DFT results

Calculations on Cl at the Se position in ThGeSe [I4/mmm, no. 139] (10% Cl-doped) with r²SCAN yield a density of states within about 0.4 eV of the Fermi level of 0.229 states/eV per atom.